FeB-type ThSi by derived from the RPA on the volume (on r2SCAN's orbitals) -> thorium density in the compound from the random-phase approximation 7.96 g cm⁻³
LaTh4N5 in I4/m by derived from the RPA on the volume (on r2SCAN's orbitals) -> thorium density in the compound from the random-phase approximation 8.88 g cm⁻³
Th2BeSi3 in Fmmm by derived from the RPA on the volume (on r2SCAN's orbitals) -> thorium density in the compound from the random-phase approximation 6.64 g cm⁻³